Simulation summary

bare Cu(111), (cyclopentadienyl)tris(dimethylamido)hafnium adsorbed on a full inhibitor layer of thiophene (bound by thiophene → C4H3S* + ½ H2; 4.7 per nm²), less one molecule per cell,, 1.48 nm² cell / optB88-vdW//r²SCAN+rVV10 (remark: not checked against measurements; the inhibitors move aside, over an unknown barrier) / adsorption energy of the intact molecule, negative when bound: -0.91 eV
OH-terminated amorphous HfO2 (6.7 OH nm⁻²), reaction Hf(NO3)4 → Hf(NO3)3* + NO3* at a full inhibitor layer of acetic acid (bound by AcOH + OH* → C2H3O2* + H2O; 6.7 per nm²), less one molecule per cell,, in-plane cell area 1.19 nm², pressure of the gas 10 Pa / transition-state theory on ωB97M-V//r²SCAN+rVV10 (remark: not checked against measurements; an unconfirmed saddle; one patch of a glass that a learned potential made; with estimated vibrations) / decadic logarithm of the rate coefficient in s⁻¹ for reaction out of the adsorbed state at 250 °C: -0.6
pristine (100) surface of TiN, tricarbonyl(trimethylenemethane)ruthenium adsorbed on a full inhibitor layer of 1,3-dimethylimidazol-2-ylidene (bound by IMe → C5H7N2* + ½ H2; 3.4 per nm²), in-plane cell area 1.78 nm², pressure of the gas 10 Pa / transition-state theory on r²SCAN+rVV10 (remark: not checked against measurements; its electronic state is in doubt; with estimated vibrations) / log10(θ) at adsorption-desorption equilibrium for the intact molecule, 250 °C, reactions ignored: -7.5
pristine Ru(0001), tetrakis(tert-butoxo)hafnium adsorbed on a full inhibitor layer of (dimethylamino)trimethylsilane (bound by SiMe3(NMe2) → SiC5H14N* + ½ H2; 1.9 per nm²), 1.57 nm² surface unit cell / transition-state theory on optB88-vdW//r²SCAN+rVV10 (remark: not checked against measurements; with estimated vibrations) / lg(k_des/s⁻¹), molecular desorption, T = 150 °C: 9.9 / lg(k_des/s⁻¹), molecular desorption, T = 250 °C: 12.0
methylated amorphous SiO2 (a model of SiOCH), with 2.8 Si-CH3 and 1.4 OH per nm², carrying the product of O-H* + WCl5 → O-WCl4* + HCl, H2 adsorbed, 1.45 nm² cell / transition-state theory on r²SCAN+rVV10 (remark: not checked against measurements; one patch of a glass that a learned potential made; the reference surface relaxed to a lower form; the slab may have a lower form) / log10 of the prefactor of molecular desorption in s⁻¹ at 250 °C: 11.5 / lg(k_des/s⁻¹), molecular desorption, T = 150 °C: 12.3 / lg(k_des/s⁻¹), molecular desorption, T = 250 °C: 12.1 / lg(k_des/s⁻¹), molecular desorption, T = 350 °C: 12.0 / lg(k_des/s⁻¹), molecular desorption, T = 450 °C: 11.9
pristine W(110), reaction [C4H9S]* + Hf(MeCp)2Me(OMe) → Me* + [C4H9S]Hf(MeCp)2(OMe) (Hf(MeCp)2Me(OMe) = methoxo(methyl)bis(methylcyclopentadienyl)hafnium) at a full inhibitor layer of butanethiol (bound by BuSH → C4H9S* + ½ H2; 6.1 per nm²), less one molecule per cell,, in-plane cell area 1.48 nm², pressure of the gas 10 Pa / transition-state theory on r²SCAN+rVV10 (remark: not checked against measurements; from a constrained structure, not a true saddle; the reference layer relaxed to a lower form; with estimated vibrations) / log10(ν / s⁻¹) of the reaction out of the adsorbed state at 250 °C: 9.7 / decadic logarithm of the rate coefficient in s⁻¹ for reaction out of the adsorbed state at 250 °C: -37.6